First-principles data

When a 2D sheet of Pd5SnTe2 is calculated with r²SCAN+D3(BJ), the electronic DOS in a window of about ±0.4 eV centered on the Fermi energy is 0.416 states/eV per atom.
We ran r²SCAN+rVV10 on Sr8Ca (#139) and found that its electronic DOS in a window of about ±0.2 eV centered on the Fermi energy is 1.220 states/eV per atom.
We ran LDA on a Re-on-Ga substitution (ReGa) in chalcopyrite AgGaSe2 (#122) (1/8 substitution) (remark: doubtful: it includes the strain energy of another functional's geometry) and found that its substitution energy is 4.14 eV.
When a sheet of CrSb3S8 (R-3m) (1 layer) is calculated with rev-vdW-DF2 (remark: doubtful: it includes the strain energy of another functional's geometry), the ΔE_f is -0.32 eV atom⁻¹.